Calculated properties

post-perovskite CaSnO₃, positive charge carriers (holes) / r²SCAN + spin-orbit coupling / thermoelectric power (TEP) at 600 K with doping of 1e+18 per cubic centimetre: 862 μV/K / thermoelectric power (TEP) at 600 K with doping of 1e+19 per cubic centimetre: 664 μV/K / thermoelectric power (TEP) at 600 K with doping of 1e+20 per cubic centimetre: 466 μV/K / thermoelectric power (TEP) at 600 K with doping of 1e+21 per cubic centimetre: 268 μV/K
tetragonal Hg₂GeSiP₄ [I-4], positive charge carriers (holes) / HSE06 + spin-orbit coupling / thermoelectric power (TEP) at 600 K with doping of 1e+18 per cubic centimetre: 577 μV/K / thermoelectric power (TEP) at 600 K with doping of 1e+19 per cubic centimetre: 384 μV/K / thermoelectric power (TEP) at 600 K with doping of 1e+20 per cubic centimetre: 218 μV/K / thermoelectric power (TEP) at 600 K with doping of 1e+21 per cubic centimetre: 99 μV/K
alpha-TeO₂ [P4₁2₁2], n-type conduction / r²SCAN + spin-orbit coupling / thermoelectric power (TEP) at 600 K with doping of 1e+18 per cubic centimetre: -738 μV/K / thermoelectric power (TEP) at 600 K with doping of 1e+19 per cubic centimetre: -540 μV/K / thermoelectric power (TEP) at 600 K with doping of 1e+20 per cubic centimetre: -343 μV/K / thermoelectric power (TEP) at 600 K with doping of 1e+21 per cubic centimetre: -153 μV/K
monoclinic TiSe₃ [P2₁/m], positive charge carriers (holes) / r²SCAN + spin-orbit coupling (remark: The undoped crystal's own electrons and holes change the coefficient by 10 μV/K or more up to 10¹⁹ per cm³ at 300 K, up to 10²⁰ at 600 K and up to 10²⁰ at 900 K, and the second set's often at heavier doping and lower temperature too. Those values, of which some even have their sign reversed, hang on the gap, and on giving electrons and holes the same relaxation time. r2SCAN usually makes a gap too narrow. HSE06 gives these bands a gap of 0.46 eV) / thermoelectric power (TEP) at 600 K with doping of 1e+18 per cubic centimetre: -129 μV/K / thermoelectric power (TEP) at 600 K with doping of 1e+19 per cubic centimetre: -100 μV/K / thermoelectric power (TEP) at 600 K with doping of 1e+20 per cubic centimetre: 110 μV/K / thermoelectric power (TEP) at 600 K with doping of 1e+21 per cubic centimetre: 80 μV/K
tetragonal Zn₅In₂S₈ [I-4m2], n-type conduction / HSE06 + spin-orbit coupling / thermoelectric power (TEP) at 600 K with doping of 1e+18 per cubic centimetre: -382 μV/K / thermoelectric power (TEP) at 600 K with doping of 1e+19 per cubic centimetre: -195 μV/K / thermoelectric power (TEP) at 600 K with doping of 1e+20 per cubic centimetre: -63 μV/K
monoclinic Ca₄Ni₃C₅ [C2/m], positive charge carriers (holes) / HSE06 + spin-orbit coupling / thermoelectric power (TEP) at 600 K with doping of 1e+18 per cubic centimetre: -7 μV/K / thermoelectric power (TEP) at 600 K with doping of 1e+19 per cubic centimetre: -7 μV/K / thermoelectric power (TEP) at 600 K with doping of 1e+20 per cubic centimetre: -6 μV/K / thermoelectric power (TEP) at 600 K with doping of 1e+21 per cubic centimetre: -5 μV/K
KSn2(PO4)3 [R-3], electrons / r²SCAN + spin-orbit coupling / thermoelectric power (TEP) at 600 K with doping of 1e+18 per cubic centimetre: -504 μV/K / thermoelectric power (TEP) at 600 K with doping of 1e+19 per cubic centimetre: -308 μV/K / thermoelectric power (TEP) at 600 K with doping of 1e+20 per cubic centimetre: -132 μV/K
CsYCdSe3 [Cmcm], holes / r²SCAN + spin-orbit coupling / thermoelectric power (TEP) at 600 K with doping of 1e+18 per cubic centimetre: 616 μV/K / thermoelectric power (TEP) at 600 K with doping of 1e+19 per cubic centimetre: 419 μV/K / thermoelectric power (TEP) at 600 K with doping of 1e+20 per cubic centimetre: 232 μV/K / thermoelectric power (TEP) at 600 K with doping of 1e+21 per cubic centimetre: 80 μV/K